Calculated properties

## copper aluminum disulfide(100) (Pna21)
r2SCAN+rVV10 results
surface formation energy: 0.79 J m-2

## PbGa2S4 (Fddd), (011) surface
r2SCAN+rVV10 results
surface formation energy: 0.51 J m-2

## D019 WIr3(10-13)
DFT-r2SCAN results
surface formation energy: 3.16 J m-2

## Sr4GeTe2(120) (Pbam)
r2SCAN+rVV10 results
remark: may be polar
surface formation energy: 0.64 J m-2

## K2W2O7 (Cmce), (001) surface
DFT-r2SCAN results
surface formation energy: 0.29 J m-2

## TiO2 (P-1), (001) surface
DFT-r2SCAN results
surface formation energy: 0.69 J m-2
experiment: TiO2 (rutile, P42/mnm): mean surface energy 2.2 J/m² (calorimetry)

## Mg3Ni2(101) (P42/mnm), ISPIN = 1
DFT-r2SCAN results
surface formation energy: 1.05 J m-2

## tetragonal triiron boride(112) (I-4)
DFT-r2SCAN results
surface formation energy: 2.57 J m-2

## Ru2AlSi(102) (P4/mmm)
DFT-r2SCAN results
surface formation energy: 2.27 J m-2

## B8SbAs7(100) (F-43m)
DFT-r2SCAN results
remark: may be polar
surface formation energy: 1.47 J m-2

## CaCdSe2 (R-3m), (10-14) surface
r2SCAN+rVV10 results
surface formation energy: 0.50 J m-2

## Al5Mo7N14(101) (Cmcm)
DFT-r2SCAN results
surface formation energy: 2.64 J m-2

## Cs3C14(0001) (P-3m1), another cut of the same face
r2SCAN+rVV10 results
surface formation energy: 0.38 J m-2

## In2O3 (R-3), (11-23) surface
DFT-r2SCAN results
surface formation energy: 1.27 J m-2

## lithium aluminum disulfide(001) (P-4m2)
r2SCAN+rVV10 results
remark: may be polar
surface formation energy: 1.56 J m-2

## TlCaB5O10(100) (P21/c)
DFT-r2SCAN results
surface formation energy: 0.85 J m-2